Zr₃NbIn₂C₂ (P3m1, trigonal)
functional: DFT-PBEsol
lowest optical phonon at the zone centre (negative if imaginary): 64.84 cm⁻¹

ZnGa₂GeO₆ (P3̄m1, trigonal)
functional: SevenNet-l3i5+D3(BJ) (machine-learned potential)
lowest optical phonon at the zone centre (negative if imaginary): 42.34 cm⁻¹

UCr₂ (Fd3̄m, cubic)
functional: optPBE-vdW
lowest optical phonon at the zone centre (negative if imaginary): 69.71 cm⁻¹

InCuAl₂O₄ (P6̄m2, hexagonal), ε_[112̄0] = -0.75%, uniaxial
functional: DFT-r2SCAN
lowest optical phonon at the zone centre (negative if imaginary): 60.58 cm⁻¹